Computed values

Compound; Symmetry; Theory; Enthalpy of formation [eV atom⁻¹]
NaN2H5; Pmn2_1; r2SCAN; -0.37
FeTiB4; P6/mmm; r2SCAN; -0.56
Cu2RbI2Br; Cmcm; r²SCAN+rVV10; -0.75
Ca2BiO6As; Cmcm; r2SCAN; -2.25
BiGeTaO6; C2; r²SCAN+rVV10; -2.23
PtRb2As2; Cmcm; HSE06; -0.34
Al3La2GeH2; P1; r2SCAN; -0.58
NiAcO3; Pm-3m; r2SCAN; -2.48